Calculated properties

compound & space group & case & theory & remark & result \\
\hline
LaPtInH$_2$ & P6$_3$/mmc & - & DFT-r2SCAN & - & B$_0$ 89 GPa \\
Ag$_4$Zn$_3$Al$_2$ & P-1 & boron at an interstitial site & DFT-r2SCAN & - & binding energy E$_b$ of one inserted B atom -2.28 eV; relaxation volume of one B interstitial 11.9 Å^3; B-induced change in net cell magnetic moment (one atom added) 0.00 Bohr magnetons \\
Ba4Mg(CN2)4F2 & P21/c & - & DFT-HSE06 & - & theoretical band gap E$_g$ 5.00 eV \\
NbCoSi(210) surface & Pnma & - & the study of adsorption in HSE06 (starting from r2SCAN's structures) & - & oxygen adsorption energy calculated with the HSE06 hybrid functional -1.201 eV \\
ScZrN & P-6m2 & - & DFT-r2SCAN & - & B$_0$ 125 GPa \\
CaPt$_2$Zn$_4$(100) surface & P4$_2$/mnm & - & DFT-r2SCAN & on (100), next to Pt & r2SCAN H$_2$* dissociation barrier 0.38 eV; r2SCAN activation energy for H$_2$ dissociation from the gas phase 0.283 eV; E$_{ads}$(dissociated H$_2$, adjacent fragments, r2SCAN) -0.17 eV; E$_{TS}$ for H$_2$ dissociation in r2SCAN 0.28 eV \\
BaLa$_{23}$Al$_{72}$ & P-6m2 & NM calculation & DFT-r2SCAN & - & V/N 22.6 Å³ per atom \\
NbV2P & Cmcm & - & r2SCAN+rVV10 & - & V/N 13.9 Å³ per atom \\
La$_3$Ni$_4$Si$_4$(017) surface & Immm & slab: large & RPBE & - & O adsorption energy (RPBE) -1.91 eV \\
Ce$_3$Ta$_2$N$_6$(103) surface & I4/mmm & - & DFT-r2SCAN & - & E$_{ads}$(F) from r2SCAN -3.364 eV \\
LaSnBi & Cmcm & - & DFT-r2SCAN & - & volumetric mass density 8.17 g/cm^3; E$_{compound}$ − E$_{competing}$ phases 38 meV per atom; atomisation energy per atom 3.99 eV/atom; N(E$_F$) 0.34 per eV per atom \\
CrCu$_3$Si$_8$P$_{12}$ & P1 & - & DFT-r2SCAN & - & formation energy per atom -0.24 eV/atom \\
V$_6$Cr$_3$Mn & P2$_1$/m & - & DFT-r2SCAN & - & V/N 12.7 Å³ per atom \\
ScTi$_9$N$_9$(103) surface & P-1 & - & DFT-r2SCAN & - & vacuum work function 2.75 eV \\
AgIrS$_2$ & P2$_1$/m & - & r2SCAN+rVV10 & - & formation energy per atom -0.37 eV/atom \\
ZnSc$_2$S$_4$(100) surface & Fd-3m & - & DFT-r2SCAN & - & valence band maximum below the vacuum level 6.17 eV \\